Computed values

When Sb-doped InGaZnO₄ (R3m, 11.1% of In sites substituted, 1.4×10²¹ cm⁻³) (crystal with separate Ga and Zn layers, neutral dopants in a periodic supercell, undoped r2SCAN lattice parameters, without SOC) is calculated with r2SCAN (remark: not checked against measurements; the conduction band edge is ill-defined), the shift on doping of the lowest level into which the conduction band edge splits is -0.721 eV, the spectral weight of the lowest level into which the conduction band edge splits is 59 %, the shift on doping of the second-lowest level into which the conduction band edge splits is 0.801 eV and the spectral weight of the second-lowest level into which the conduction band edge splits is 39 %.
When tellurium-doped germanium (Fd-3m) with a substitutional dopant concentration of 6.8×10²⁰ cm⁻³ (1.56 at.%) (periodic charge-neutral doping, pristine r2SCAN lattice constants, SOC not included, using the L-valley conduction band edge) is calculated with LAK on r2SCAN geometries (remark: not checked against measurements), the shift on doping of the lowest level into which the conduction band edge splits (majority spin) is -0.456 eV, the spectral weight of the lowest level into which the conduction band edge splits (majority spin) is 16 %, the shift on doping of the second-lowest level into which the conduction band edge splits (majority spin) is -0.056 eV and the spectral weight of the second-lowest level into which the conduction band edge splits (majority spin) is 76 %.
We ran LAK on r2SCAN geometries on InGaZnO4 (R3m) with Sb on 25% of the Zn sites (3.1×10²¹ cm⁻³) (crystal with Ga and Zn in separate layers, periodic array of neutral dopants, at the undoped r2SCAN lattice, site symmetry m, no spin-orbit coupling) (remark: not checked against measurements; its carriers are neither clearly free nor bound; the conduction band edge is ill-defined) and found that its shift on doping of the lowest level into which the conduction band edge splits is -1.492 eV, its spectral weight of the lowest level into which the conduction band edge splits is 48 %, its shift on doping of the second-lowest level into which the conduction band edge splits is 0.924 eV and its spectral weight of the second-lowest level into which the conduction band edge splits is 48 %.
We ran HSE06 on r2SCAN+rVV10 geometries on 2H-WSe2 (P63/mmc) with N on 6.25% of the Se sites (2.0×10²¹ cm⁻³) (bulk layered crystal, periodic array of neutral dopants, at the undoped r2SCAN+rVV10 lattice, no spin-orbit coupling) (remark: not checked against measurements; its carriers are neither clearly free nor bound) and found that its shift on doping of the lowest level into which the conduction band edge splits is 0.103 eV, its spectral weight of the lowest level into which the conduction band edge splits is 43 %, its shift on doping of the second-lowest level into which the conduction band edge splits is 0.298 eV, its spectral weight of the second-lowest level into which the conduction band edge splits is 20 %, its shift on doping of the third-lowest level into which the conduction band edge splits is 0.414 eV and its spectral weight of the third-lowest level into which the conduction band edge splits is 15 %.
We ran r2SCAN on Sb-substituted R3m InGaZnO₄ (Zn-site fraction 6.25%, dopant density 7.7×10²⁰ cm⁻³) (crystal with separate Ga and Zn layers, neutral dopants in a periodic supercell, undoped r2SCAN lattice parameters, Cs site symmetry, without SOC) (remark: not checked against measurements) and found that its shift on doping of the lowest level into which the conduction band edge splits is -0.765 eV, its spectral weight of the lowest level into which the conduction band edge splits is 40 %, its shift on doping of the second-lowest level into which the conduction band edge splits is 0.394 eV and its spectral weight of the second-lowest level into which the conduction band edge splits is 58 %.
When hexagonal SiC (4H, P6₃mc) with 3.0×10²¹ Te atoms/cm³ occupying 6.25% of the Si positions (uncharged dopants in a regular array, each on a quasi-cubic site next to 4 carbon atoms, r2SCAN lattice as before doping, mirror-only site symmetry, SOC ignored) is calculated with LAK on r2SCAN geometries (remark: not checked against measurements; its carriers are neither clearly free nor bound; the conduction band edge is ill-defined), the shift on doping of the lowest level into which the conduction band edge splits is -1.776 eV, the spectral weight of the lowest level into which the conduction band edge splits is 14 %, the shift on doping of the second-lowest level into which the conduction band edge splits is -0.223 eV, the spectral weight of the second-lowest level into which the conduction band edge splits is 32 %, the shift on doping of the third-lowest level into which the conduction band edge splits is -0.078 eV and the spectral weight of the third-lowest level into which the conduction band edge splits is 17 %.
When Sb-doped InGaZnO₄ (R3m, 11.1% of Zn sites substituted, 1.4×10²¹ cm⁻³) (crystal with separate Ga and Zn layers, neutral dopants in a periodic supercell, undoped r2SCAN lattice parameters, without SOC) is calculated with r2SCAN (remark: not checked against measurements), the shift on doping of the lowest level into which the conduction band edge splits is -0.971 eV, the spectral weight of the lowest level into which the conduction band edge splits is 46 %, the shift on doping of the second-lowest level into which the conduction band edge splits is 0.580 eV and the spectral weight of the second-lowest level into which the conduction band edge splits is 52 %.
We ran LAK on r2SCAN+rVV10 geometries on 2H-MoSe2 (P63/mmc) with Ta on 12.5% of the Mo sites (2.0×10²¹ cm⁻³) (bulk layered crystal, periodic array of neutral dopants, at the undoped r2SCAN+rVV10 lattice, no spin-orbit coupling) (remark: not checked against measurements) and found that its shift on doping of the lowest level into which the conduction band edge splits (minority spin) is 0.089 eV, its spectral weight of the lowest level into which the conduction band edge splits (minority spin) is 77 %, its shift on doping of the second-lowest level into which the conduction band edge splits (minority spin) is 0.217 eV and its spectral weight of the second-lowest level into which the conduction band edge splits (minority spin) is 14 %.
When 2H-WS₂ (P63/mmc) with a substitutional Cl_S density of 7.7×10²⁰ cm⁻³ (2.08% of the S sublattice) (layered crystal in bulk form, neutral dopant superlattice, r2SCAN+rVV10 cell parameters of the undoped host, SOC excluded) is calculated with LAK on r2SCAN+rVV10 geometries (remark: not checked against measurements; its carriers are neither clearly free nor bound), the shift on doping of the lowest level into which the conduction band edge splits (majority spin) is -0.281 eV, the spectral weight of the lowest level into which the conduction band edge splits (majority spin) is 22 %, the shift on doping of the second-lowest level into which the conduction band edge splits (majority spin) is -0.098 eV, the spectral weight of the second-lowest level into which the conduction band edge splits (majority spin) is 16 %, the shift on doping of the third-lowest level into which the conduction band edge splits (majority spin) is -0.047 eV and the spectral weight of the third-lowest level into which the conduction band edge splits (majority spin) is 25 %.
When 3C-SiC (F-43m) with P on 1.56% of the C sites (7.6×10²⁰ cm⁻³) (periodic array of neutral dopants, at the undoped r2SCAN lattice, no spin-orbit coupling) is calculated with TASK on r2SCAN geometries (remark: not checked against measurements), the shift on doping of the lowest level into which the conduction band edge splits is -0.209 eV, the spectral weight of the lowest level into which the conduction band edge splits is 33 %, the shift on doping of the second-lowest level into which the conduction band edge splits is -0.018 eV and the spectral weight of the second-lowest level into which the conduction band edge splits is 67 %.
When aluminum-doped germanium (Fd-3m) with a substitutional dopant concentration of 3.4×10²⁰ cm⁻³ (0.781 at.%) (periodic charge-neutral doping, pristine r2SCAN lattice constants, SOC not included, using the L-valley conduction band edge) is calculated with LAK on r2SCAN geometries (remark: not checked against measurements), the shift on doping of the lowest level into which the conduction band edge splits is 0.020 eV, the spectral weight of the lowest level into which the conduction band edge splits is 87 %, the shift on doping of the second-lowest level into which the conduction band edge splits is 0.107 eV and the spectral weight of the second-lowest level into which the conduction band edge splits is 11 %.
When crystalline germanium (Fd-3m) doped to 1.4×10²¹ cm⁻³ with substitutional indium (3.12 atomic percent) (periodic charge-neutral doping, pristine r2SCAN lattice constants, SOC not included, using the L-valley conduction band edge) is calculated with r2SCAN (remark: not checked against measurements), the shift on doping of the lowest level into which the conduction band edge splits is 0.049 eV, the spectral weight of the lowest level into which the conduction band edge splits is 72 %, the shift on doping of the second-lowest level into which the conduction band edge splits is 0.379 eV and the spectral weight of the second-lowest level into which the conduction band edge splits is 18 %.
When 4H-SiC (P63mc) with P on 1.56% of the Si sites (7.6×10²⁰ cm⁻³) (periodic array of neutral dopants, site beside 4 C (quasi-cubic), at the undoped r2SCAN lattice, site symmetry 3m, no spin-orbit coupling) is calculated with LAK on r2SCAN geometries (remark: not checked against measurements; another form is close in energy, and other methods may prefer it), the shift on doping of the lowest level into which the conduction band edge splits is -0.088 eV, the spectral weight of the lowest level into which the conduction band edge splits is 32 %, the shift on doping of the second-lowest level into which the conduction band edge splits is -0.043 eV and the spectral weight of the second-lowest level into which the conduction band edge splits is 62 %.
We ran LAK on r2SCAN geometries on InGaZnO4 (R3m) with Sn on 11.1% of the Zn sites (1.4×10²¹ cm⁻³) (crystal with Ga and Zn in separate layers, periodic array of neutral dopants, at the undoped r2SCAN lattice, no spin-orbit coupling) (remark: not checked against measurements; its carriers just fill a band of the ordered array, and might be free in a random alloy) and found that its shift on doping of the lowest level into which the conduction band edge splits is -0.314 eV, its spectral weight of the lowest level into which the conduction band edge splits is 90 %, its shift on doping of the second-lowest level into which the conduction band edge splits is 1.669 eV and its spectral weight of the second-lowest level into which the conduction band edge splits is 9 %.
When Si3Ge (P-4m2) with Bi on 6.25% of the Ge sites (7.5×10²⁰ cm⁻³) (ordered alloy, periodic array of neutral dopants, at the undoped r2SCAN lattice, no spin-orbit coupling) is calculated with HSE06 on r2SCAN geometries (remark: not checked against measurements), the shift on doping of the lowest level into which the conduction band edge splits is -0.250 eV, the spectral weight of the lowest level into which the conduction band edge splits is 87 %, the shift on doping of the second-lowest level into which the conduction band edge splits is 0.233 eV and the spectral weight of the second-lowest level into which the conduction band edge splits is 10 %.
When 4H-SiC (P63mc) with In on 2.78% of the Si sites (1.3×10²¹ cm⁻³) (periodic array of neutral dopants, site beside 4 C (hexagonal), at the undoped r2SCAN lattice, site symmetry 3m, no spin-orbit coupling) is calculated with LAK on r2SCAN geometries (remark: not checked against measurements; another form is close in energy, and other methods may prefer it; its carriers are neither clearly free nor bound), the shift on doping of the lowest level into which the conduction band edge splits (minority spin) is 0.048 eV, the spectral weight of the lowest level into which the conduction band edge splits (minority spin) is 83 %, the shift on doping of the second-lowest level into which the conduction band edge splits (minority spin) is 0.250 eV and the spectral weight of the second-lowest level into which the conduction band edge splits (minority spin) is 14 %.
When arsenic-doped germanium (Fd-3m) with a substitutional dopant concentration of 8.1×10²⁰ cm⁻³ (1.85 at.%) (periodic charge-neutral doping, pristine r2SCAN lattice constants, SOC not included, using the L-valley conduction band edge) is calculated with LAK on r2SCAN geometries (remark: not checked against measurements), the shift on doping of the lowest level into which the conduction band edge splits is -0.132 eV, the spectral weight of the lowest level into which the conduction band edge splits is 90 %, the shift on doping of the second-lowest level into which the conduction band edge splits is 0.448 eV and the spectral weight of the second-lowest level into which the conduction band edge splits is 9 %.
When tellurium-doped silicon (Fd-3m) with a substitutional dopant concentration of 3.9×10²⁰ cm⁻³ (0.781 at.%) (regularly spaced neutral dopants, constrained to the pristine r2SCAN cell, no SO coupling) is calculated with TASK on r2SCAN geometries (remark: not checked against measurements), the shift on doping of the lowest level into which the conduction band edge splits is -0.142 eV, the spectral weight of the lowest level into which the conduction band edge splits is 76 %, the shift on doping of the second-lowest level into which the conduction band edge splits is 0.024 eV, the spectral weight of the second-lowest level into which the conduction band edge splits is 8 %, the shift on doping of the third-lowest level into which the conduction band edge splits is 0.285 eV and the spectral weight of the third-lowest level into which the conduction band edge splits is 13 %.
When ZnO (P63mc) at a doping level of 1.2×10²¹ cm⁻³ (2.78% substitution of Zn by Sb) (periodic doping, neutral charge state, lattice vectors held at pristine r2SCAN values, 3m symmetry at the dopant, SOC off) is calculated with r2SCAN (remark: not checked against measurements; another form is close in energy, and other methods may prefer it), the shift on doping of the lowest level into which the conduction band edge splits is -1.101 eV, the spectral weight of the lowest level into which the conduction band edge splits is 31 %, the shift on doping of the second-lowest level into which the conduction band edge splits is 0.460 eV and the spectral weight of the second-lowest level into which the conduction band edge splits is 64 %.
When F-43m GaAs containing 8.1×10²⁰ cm⁻³ of O_As defects (3.7% of As sites) (regularly spaced neutral dopants, constrained to the pristine r2SCAN cell, no SO coupling) is calculated with TASK on r2SCAN geometries (remark: not checked against measurements; the conduction band edge is ill-defined), the shift on doping of the lowest level into which the conduction band edge splits is -1.515 eV, the spectral weight of the lowest level into which the conduction band edge splits is 27 %, the shift on doping of the second-lowest level into which the conduction band edge splits is 0.230 eV and the spectral weight of the second-lowest level into which the conduction band edge splits is 66 %.
When substitutionally doped 2H-MoSe₂ (P63/mmc, V on Mo, site fraction 12.5%, N_V = 2.0×10²¹ cm⁻³) (layered crystal in bulk form, neutral dopant superlattice, r2SCAN+rVV10 cell parameters of the undoped host, SOC excluded) is calculated with HSE06 on r2SCAN+rVV10 geometries (remark: not checked against measurements; its carriers are neither clearly free nor bound), the shift on doping of the lowest level into which the conduction band edge splits (minority spin) is 0.082 eV, the spectral weight of the lowest level into which the conduction band edge splits (minority spin) is 64 %, the shift on doping of the second-lowest level into which the conduction band edge splits (minority spin) is 0.143 eV, the spectral weight of the second-lowest level into which the conduction band edge splits (minority spin) is 8 %, the shift on doping of the third-lowest level into which the conduction band edge splits (minority spin) is 0.282 eV and the spectral weight of the third-lowest level into which the conduction band edge splits (minority spin) is 18 %.
When 2H-MoS2 (P63/mmc) with Ta on 12.5% of the Mo sites (2.3×10²¹ cm⁻³) (bulk layered crystal, periodic array of neutral dopants, at the undoped r2SCAN+rVV10 lattice, no spin-orbit coupling) is calculated with TASK on r2SCAN+rVV10 geometries (remark: not checked against measurements), the shift on doping of the lowest level into which the conduction band edge splits is 0.065 eV, the spectral weight of the lowest level into which the conduction band edge splits is 66 %, the shift on doping of the second-lowest level into which the conduction band edge splits is 0.149 eV and the spectral weight of the second-lowest level into which the conduction band edge splits is 20 %.
When 3C-SiC (F-43m) containing 3.0×10²¹ cm⁻³ of substitutional P_C (6.25% of the C sublattice) (regularly spaced neutral dopants, constrained to the pristine r2SCAN cell, no SO coupling) is calculated with r2SCAN (remark: not checked against measurements), the shift on doping of the lowest level into which the conduction band edge splits is -0.596 eV, the spectral weight of the lowest level into which the conduction band edge splits is 32 %, the shift on doping of the second-lowest level into which the conduction band edge splits is -0.013 eV and the spectral weight of the second-lowest level into which the conduction band edge splits is 66 %.
We ran TASK on r2SCAN geometries on Ce-doped InGaZnO₄ (R3m, 25% of Ga sites substituted, 3.1×10²¹ cm⁻³) (crystal with separate Ga and Zn layers, neutral dopants in a periodic supercell, undoped r2SCAN lattice parameters, without SOC) (remark: not checked against measurements; dopant states pin the Fermi level, so the carrier count is an estimate) and found that its shift on doping of the lowest level into which the conduction band edge splits (majority spin) is -0.211 eV, its spectral weight of the lowest level into which the conduction band edge splits (majority spin) is 58 %, its shift on doping of the second-lowest level into which the conduction band edge splits (majority spin) is 1.019 eV and its spectral weight of the second-lowest level into which the conduction band edge splits (majority spin) is 27 %.
When 3C-SiC (F-43m) with In on 3.12% of the C sites (1.5×10²¹ cm⁻³) (periodic array of neutral dopants, at the undoped r2SCAN lattice, no spin-orbit coupling) is calculated with r2SCAN (remark: not checked against measurements), the shift on doping of the lowest level into which the conduction band edge splits (minority spin) is -0.241 eV, the spectral weight of the lowest level into which the conduction band edge splits (minority spin) is 29 %, the shift on doping of the second-lowest level into which the conduction band edge splits (minority spin) is 0.185 eV and the spectral weight of the second-lowest level into which the conduction band edge splits (minority spin) is 64 %.
We ran TASK on r2SCAN geometries on GaN (P63mc) with Te on 6.25% of the N sites (2.7×10²¹ cm⁻³) (periodic array of neutral dopants, at the undoped r2SCAN lattice, no spin-orbit coupling) (remark: not checked against measurements; its carriers are neither clearly free nor bound; the conduction band edge is ill-defined) and found that its shift on doping of the lowest level into which the conduction band edge splits is -0.970 eV, its spectral weight of the lowest level into which the conduction band edge splits is 47 %, its shift on doping of the second-lowest level into which the conduction band edge splits is 0.908 eV and its spectral weight of the second-lowest level into which the conduction band edge splits is 38 %.
We ran HSE06 on r2SCAN geometries on the F-43m phase of GaAs with O-for-As substitution at 6.25% of the As positions (doping level 1.4×10²¹ cm⁻³) (regularly spaced neutral dopants, constrained to the pristine r2SCAN cell, no SO coupling) (remark: not checked against measurements; its carriers are neither clearly free nor bound; the conduction band edge is ill-defined) and found that its shift on doping of the lowest level into which the conduction band edge splits is -1.274 eV, its spectral weight of the lowest level into which the conduction band edge splits is 55 %, its shift on doping of the second-lowest level into which the conduction band edge splits is 0.815 eV, its spectral weight of the second-lowest level into which the conduction band edge splits is 26 %, its shift on doping of the third-lowest level into which the conduction band edge splits is 1.349 eV and its spectral weight of the third-lowest level into which the conduction band edge splits is 14 %.
When F-43m SiGe containing 3.7×10²⁰ cm⁻³ of N_Ge defects (1.56% of Ge sites) (ordered alloy, neutral dopants in a periodic supercell, undoped r2SCAN lattice parameters, 3m site symmetry, without SOC) is calculated with TASK on r2SCAN geometries (remark: not checked against measurements; the conduction band edge is ill-defined), the shift on doping of the lowest level into which the conduction band edge splits (minority spin) is -0.181 eV, the spectral weight of the lowest level into which the conduction band edge splits (minority spin) is 31 %, the shift on doping of the second-lowest level into which the conduction band edge splits (minority spin) is 0.059 eV, the spectral weight of the second-lowest level into which the conduction band edge splits (minority spin) is 40 %, the shift on doping of the third-lowest level into which the conduction band edge splits (minority spin) is 0.141 eV and the spectral weight of the third-lowest level into which the conduction band edge splits (minority spin) is 26 %.
When Ga-doped 4H-SiC (P6₃mc, 1.56% of C sites substituted, 7.6×10²⁰ cm⁻³) (neutral dopant in a periodic supercell, hexagonal site with 4 Si neighbors, undoped r2SCAN lattice parameters, 3m site symmetry, without SOC) is calculated with LAK on r2SCAN geometries (remark: not checked against measurements; another form is close in energy, and other methods may prefer it), the shift on doping of the lowest level into which the conduction band edge splits (minority spin) is -0.119 eV, the spectral weight of the lowest level into which the conduction band edge splits (minority spin) is 30 %, the shift on doping of the second-lowest level into which the conduction band edge splits (minority spin) is 0.042 eV and the spectral weight of the second-lowest level into which the conduction band edge splits (minority spin) is 65 %.
When hexagonal SiC (4H, P6₃mc) with 3.0×10²¹ Sn atoms/cm³ occupying 6.25% of the Si positions (neutral dopant in a periodic supercell, hexagonal site with 4 C neighbors, undoped r2SCAN lattice parameters, 3m site symmetry, without SOC) is calculated with LAK on r2SCAN geometries (remark: not checked against measurements; another form is close in energy, and other methods may prefer it), the shift on doping of the lowest level into which the conduction band edge splits is -0.099 eV, the spectral weight of the lowest level into which the conduction band edge splits is 24 %, the shift on doping of the second-lowest level into which the conduction band edge splits is 0.049 eV, the spectral weight of the second-lowest level into which the conduction band edge splits is 48 %, the shift on doping of the third-lowest level into which the conduction band edge splits is 0.219 eV and the spectral weight of the third-lowest level into which the conduction band edge splits is 15 %.
When hexagonal SiC (4H, P6₃mc) with 1.3×10²¹ Ge atoms/cm³ occupying 2.78% of the C positions (ordered neutral k-site dopants, 4 Si neighbors, undoped-host lattice (r2SCAN), site sym. 3m, w/o SOC) is calculated with HSE06 on r2SCAN geometries (remark: not checked against measurements; another form is close in energy, and other methods may prefer it), the shift on doping of the lowest level into which the conduction band edge splits is -0.006 eV, the spectral weight of the lowest level into which the conduction band edge splits is 81 %, the shift on doping of the second-lowest level into which the conduction band edge splits is 0.106 eV and the spectral weight of the second-lowest level into which the conduction band edge splits is 15 %.
When ZnO (P63mc) at a doping level of 1.2×10²¹ cm⁻³ (2.78% substitution of Zn by Ta) (periodic doping, neutral charge state, lattice vectors held at pristine r2SCAN values, 3m symmetry at the dopant, SOC off) is calculated with LAK on r2SCAN geometries (remark: not checked against measurements; its carriers are neither clearly free nor bound; the conduction band edge is ill-defined), the shift on doping of the lowest level into which the conduction band edge splits is -0.607 eV, the spectral weight of the lowest level into which the conduction band edge splits is 51 %, the shift on doping of the second-lowest level into which the conduction band edge splits is 0.831 eV and the spectral weight of the second-lowest level into which the conduction band edge splits is 43 %.